Simulation summary

compound & symmetry & case & functional & remark & result & measured \\
\hline
chalcopyrite AgAlSe$_{2}$ & - & rhenium at the aluminum position (ReAl), 1 out of 8 & DFT-HSE06 & doubtful & calculated widest gap in the density of states around E$_{F}$ 1.092 eV & undoped AgAlSe2 (chalcopyrite, I-42d): band gap 2.55 eV \\
ZrRu2Si2 & I4/mmm & - & DFT-HSE06 & - & DOS within ~0.4 eV of E$_{F}$ 0.287 states/eV per atom & - \\
monoclinic AlGa$_{2}$InN$_{3}$P & Cm & - & MACE-MPA-0 (machine-learned potential) & - & E$_{form}$ -0.38 eV atom⁻¹ & - \\
CaNi2P4 & Fddd & - & optPBE-vdW & doubtful: it includes the strain energy of another functional's geometry & E$_{form}$ -0.60 eV atom⁻¹ & - \\